Simulation summary

Co2TiZn (Fm-3m) by r²SCAN -> atomic volume 12.2 Å3/atom
MnP2SZr (I4/mmm) by r²SCAN+rVV10 -> atomic volume 16.2 Å3/atom
MgNbO3 (R3c) by r²SCAN -> atomic volume 11.1 Å3/atom
NiMoO3 (R3c) by r²SCAN+U -> atomic volume 10.8 Å3/atom